DFT results

According to harmonic transition-state theory on RPBE//rev-vdW-DF2, surface decomposition of CH3CH2CH2CH2* to CH3CH2CH2CH* + H* on the Al termination of Al3Ti(110) has a log10 of the forward rate constant in s⁻¹ (200 °C) of 0.4, a log10 of the forward rate constant in s⁻¹ (300 °C) of 2.6, a log10 of the forward rate constant in s⁻¹ (400 °C) of 4.1 and a log10 of the backward rate constant in s⁻¹ (300 °C, per site at unit coverages) of 6.9.

At the r2SCAN+rVV10 level, a neutral S atom on C's site in H-covered 4H-SiC(000-1) (0.98 nm² cell) (remark: the dopant has lost some of that site's bonds) shows a change in the cell's outward dipole (with S in the top atomic layer, from the slab with S in the fifth atomic layer) of -0.24 e Å.

According to optB88-vdW//rev-vdW-DF2, the reaction MoF5* + BH2* → MoF4* + BH2F* on Mo(110) precovered with 23.2 B per nm² (1.12 nm² cell) (remark: the same calculation in rev-vdW-DF2 missed its lab check on clean surfaces' barriers; an adsorbed state may be short-lived; a ligand has nearly left the adsorbed molecule; a bond is so stretched that an adsorbate may be little more than its pieces; the barrier may be too low, as DFT didn't follow the whole path; only an estimate, as no saddle converged; further bonds break past the saddle) has a reverse activation barrier from the separately adsorbed products of 1.94 eV.

According to r2SCAN, P trapped at a vacancy of Ni in NiSi [Pnma] (P next to 5 Ni and 3 Si, one Si atom moved from its own site to a site of Ni, including the vacancy's formation, P taken from PH3 with release of H2, removed Ni referred to the pure element) (remark: not checked against measurements) has a solution energy (without zero-point energy) of 2.91 eV and a solution energy (with zero-point energy) of 2.73 eV.

At the optB88-vdW//rev-vdW-DF2 level, the dissociation of adsorbed Mo(NH2)Br3 into adsorbed Mo(NH)Br3 and H on Mo/N-terminated β-Mo2N(001) (remark: the same calculation in rev-vdW-DF2 missed its lab check) shows an activation barrier from the adsorbed reactant of 1.30 eV.

At the harmonic transition-state theory on optB88-vdW//rev-vdW-DF2 level, the surface reaction cyclo[CH2CH2CH2CHCHCH](ads) → chd(ads) + H(ads) on Cu(111) (chd: 1,3-cyclohexadiene) (remark: the same calculation in rev-vdW-DF2 missed its lab check on barriers) shows a log10 of the forward rate constant in s⁻¹ (200 °C) of 5.1, a log10 of the forward rate constant in s⁻¹ (300 °C) of 6.6, a log10 of the forward rate constant in s⁻¹ (400 °C) of 7.7 and a log10 of the backward rate constant in s⁻¹ (300 °C, per site at unit coverages) of 7.3.

At the harmonic transition-state theory on rev-vdW-DF2 level, the reaction H2* + O* → OH* + H* on Si-terminated tetragonal MoSi2(112) (remark: this method missed its lab check on barriers; the surface itself rearranges) shows a log10 of the forward rate constant in s⁻¹ (200 °C, per site at unit coverages) of 1.9, a log10 of the forward rate constant in s⁻¹ (300 °C, per site at unit coverages) of 3.2, a log10 of the forward rate constant in s⁻¹ (400 °C, per site at unit coverages) of 4.1 and a log10 of the backward rate constant in s⁻¹ (300 °C, per site at unit coverages) of -1.3.

According to PBEsol + defect scattering theory, the W interstitial in nickel disilicide [No. 225] (remark: not checked against measurements; the real crystal may never be dilute in its defects) has a residual resistivity in the dilute limit of 21.1 μΩ cm per at.%.